Simulation summary

4H-SiC, Ti_Si-H_i pair, ground-state structure at each charge state q | HSE06 (remark: not checked against measurements) | E_f(strained) − E_f(unstrained) for q = +1 at E_F = E_VBM, hydrostatic ΔV/V_0 = -1.5% 202 meV | E_f(strained) − E_f(unstrained) for q = +1 at E_F = E_VBM, hydrostatic ΔV/V_0 = +1.5% -202 meV | formation enthalpy change of the defect in charge state +1 with -2% equibiaxial strain in the (001) plane, Fermi energy at the valence-band edge 706 meV | formation enthalpy change of the defect in charge state +1 with +2% equibiaxial strain in the (001) plane, Fermi energy at the valence-band edge -483 meV | formation enthalpy change of the defect in charge state +1 with uniaxial loading along [100] to -1% strain, preferred orientation, Fermi energy at the valence-band edge 184 meV | formation enthalpy change of the defect in charge state +1 with uniaxial loading along [100] to +1% strain, preferred orientation, Fermi energy at the valence-band edge -87 meV